DFT results

r2SCAN+rVV10 gives orthorhombic P(010) on top of orthorhombic CaB2O4(101) a W_sep of 0.301 J/m², a shortest interatomic distance across the interface of 3.03 Å and an interfacial dipole energy of 0.107 eV.
r2SCAN+rVV10 predicts that tetragonal ZrO2(001) on top of orthorhombic FeAs2(010), fit 2 has a W_sep of 0.828 J/m², a shortest interatomic distance across the interface of 1.85 Å and an interfacial dipole energy of -0.773 eV.
r2SCAN+rVV10 with HSE06 band edges gives cubic AlSb(110)/cubic InP(110) a valence band offset Ev(AlSb) − Ev(InP) of 0.736 eV and a conduction band offset Ec(AlSb) − Ec(InP) of 0.908 eV.
r2SCAN+rVV10 with HSE06 band edges gives tetragonal CuInS2(110)/rhombohedral NdAlO3(10-14) (remark: 4f levels left out) a valence band offset Ev(CuInS2) − Ev(NdAlO3) of 3.01 eV and a conduction band offset Ec(CuInS2) − Ec(NdAlO3) of -1.48 eV.
r2SCAN+rVV10 with HSE06 band edges gives orthorhombic CuSbS2(001)/cubic NaCl(100) a valence band offset Ev(CuSbS2) − Ev(NaCl) of 1.64 eV and a conduction band offset Ec(CuSbS2) − Ec(NaCl) of -3.41 eV.
r2SCAN+rVV10 with HSE06 band edges gives cubic ZnS(110)/rhombohedral NaHoS2(10-14) (remark: 4f levels left out) a valence band offset Ev(ZnS) − Ev(NaHoS2) of 0.398 eV and a conduction band offset Ec(ZnS) − Ec(NaHoS2) of 0.692 eV.
r2SCAN+rVV10 with HSE06 band edges gives a film of Zn(0001) on SiO2(110) (rutile type) an electron Schottky barrier of 2.26 eV.
r2SCAN+rVV10 gives R-3m NaHoS2(0001) on I-42m Ag2BaGeS4(100) a W_sep of 0.304 J/m², a shortest interatomic distance across the interface of 2.89 Å and an interfacial dipole energy of -1.24 eV.
r2SCAN+rVV10 gives 1L-Sb2Te3/graphite a Wad (unrelaxed) of 0.281 J/m², an interface distance d of 3.59 Å, a contact work function of 4.34 eV and an E_vac(with sheet) − E_vac(without sheet) of 0.290 eV.
r2SCAN+rVV10 gives P63mc GaN(11-20) on Pbcn CaNb2O6(100) a W_sep of 1.08 J/m², a shortest interatomic distance across the interface of 2.00 Å and an interfacial dipole energy of 3.30 eV.
r2SCAN+rVV10 with HSE06 band edges gives Mo0.25W0.75Te2 on PtSeS a conduction band offset Ec(Mo0.25W0.75Te2) − Ec(PtSeS) of 0.845 eV.
r2SCAN+rVV10 predicts that hexagonal Mg(0001) on top of hexagonal Y5Si3(0001) has a W_sep of 1.52 J/m², a shortest interatomic distance across the interface of 2.96 Å and a work function of Mg minus that of Y5Si3 of 1.45 eV.
r2SCAN+rVV10 gives tetragonal Sn(110) on top of cubic LuPd(111) a W_sep of 2.33 J/m², a shortest interatomic distance across the interface of 2.68 Å and a work function of Sn minus that of LuPd of 0.620 eV.
r2SCAN+rVV10 with HSE06 band edges gives hexagonal MoSe2(0001)/orthorhombic CaB2O4(001) a valence band offset Ev(MoSe2) − Ev(CaB2O4) of 2.02 eV and a conduction band offset Ec(MoSe2) − Ec(CaB2O4) of -3.80 eV.
r2SCAN+rVV10 gives tetragonal Pb2ZrTiO6(110) [perovskite (100)] on top of tetragonal AgLaOS(001) a shortest interatomic distance across the interface of 2.39 Å and an interfacial dipole energy of 0.335 eV.
a dielectric-dependent hybrid + spin-orbit coupling predicts that the β-Ga2O3/β-Al0.5In0.25Ga1.25O3 interface, pseudomorphic on β-Ga2O3(−201) (remark: this method failed a lab check: barrier for holes) has a valence band offset Ev(β-Ga2O3) − Ev(β-Al0.5In0.25Ga1.25O3) of -0.148 eV.
r2SCAN+rVV10 predicts that P-4m2 Ga2AsP(100) [zincblende (110)] on Cmcm AgCuS(010) has a W_sep of 1.06 J/m², a shortest interatomic distance across the interface of 2.21 Å and an interfacial dipole energy of -0.502 eV.
r2SCAN, for its lowest face gives Hf4C3N (space group R-3m) a γs of 1.81 J/m² and a work function of 3.24 eV.
HSE06 + spin-orbit coupling gives the Al0.6875Ga0.3125As0.375P0.625/AlAs1−xPx (x = 0.3125) interface, pseudomorphic on GaAs(001) a conduction band offset Ec(AlAs0.6875P0.3125) − Ec(Al0.6875Ga0.3125As0.375P0.625) of -0.0239 eV, a valence band offset Ev(Al0.6875Ga0.3125As0.375P0.625) − Ev(AlAs0.6875P0.3125) of 0.0930 eV, a theoretical band gap of Al0.6875Ga0.3125As0.375P0.625 of 1.86 eV and a theoretical band gap of AlAs0.6875P0.3125 of 1.93 eV.
r2SCAN+rVV10 gives a film of Ag(111) on ZrO2(210) (polar orthorhombic hafnia type) an interface spacing of 2.12 Å.
r2SCAN+rVV10 with HSE06 band edges gives 1L-SnO/TaN(100) (remark: the sheet didn't stay whole; this method failed a lab check: a barrier's change between two contacts, against spectra) an electron Schottky barrier of 1.81 eV and a hole Schottky barrier of 2.18 eV.
r2SCAN+rVV10 with HSE06 band edges predicts that an orthorhombic Cr3C2(100) contact on hexagonal MoSe2(0001) (remark: this method failed a lab check: a barrier's change between two metals on one substrate) has an electron Schottky barrier of 0.585 eV and a hole Schottky barrier of 0.816 eV.
r2SCAN+rVV10 predicts that cubic Au(110) on top of rhombohedral BaTiO3(11-20) (remark: this method failed a lab check: work of separation) has a W_sep of 0.876 J/m².
r2SCAN+rVV10 predicts that cubic Ir(111) on top of hexagonal WS2(0001) (remark: this method failed a lab check: work of separation) has a W_sep of 1.12 J/m².